First-principles data

optB88-vdW//rev-vdW-DF2 run on adsorbed CH₃C(CH₂)NH₂ on Si-terminated CoSi₂(111) (remark: the same calculation in rev-vdW-DF2 missed its lab check on binding energies) finished: adsorption free energy in the harmonic approximation at 200 °C and 10 Pa = 0.14 eV, adsorption free energy in the harmonic approximation at 300 °C and 10 Pa = 0.40 eV, adsorption free energy in the harmonic approximation at 400 °C and 10 Pa = 0.66 eV
r2SCAN+rVV10 run on a-SiO₂ with a surface OH coverage of 4.1 per nm², inhibitor layer of butyltrihydroxysilane (bound by Si(nBu)(OH)3 + H* → SiC4H11O2* + H2O), 1.45 nm² cell, 0.7 molecules per nm² (remark: one patch of a glass that a learned potential made; the slab has a lower form) finished: highest occupied state of the slab referenced to the vacuum level = -7.35 eV, conduction-band edge of the slab with respect to the vacuum level = -1.31 eV
scalar-relativistic PBE0 run on isolated neutral Ga–Cd atom pair, lowest electronic state found, head-on collision, by centre-of-mass energy (remark: not checked against measurements) finished: closest-approach distance at 1 eV = 2.137 Å, closest-approach distance at 3 eV = 1.928 Å, closest-approach distance at 10 eV = 1.650 Å, closest-approach distance at 30 eV = 1.388 Å, closest-approach distance at 100 eV = 1.115 Å, closest-approach distance at 300 eV = 0.877 Å
r2SCAN+rVV10 run on initially bare anatase TiO2(101), after adsorbing 0.9 HF per nm², 1.16 nm² cell finished: mean QTAIM (Bader) atomic charge in the starting surface, surface Ti subsequently bonded to 1 added F = 2.29 e, mean net atomic charge (Bader) after modification, surface Ti with 1 added F neighbors = 2.38 e, initial mean bond distance to back-bonded O neighbors, intact bonds, for surface Ti that takes up 1 added F = 1.912 Å, average backbond length to O after the modification for surface Ti bound to 1 of the added F (intact backbonds only) = 2.000 Å